Calculated properties

- PbSb₂Te (R3m): HSE06 hybrid DFT (remark: without spin-orbit coupling) calculated band gap 0.23 eV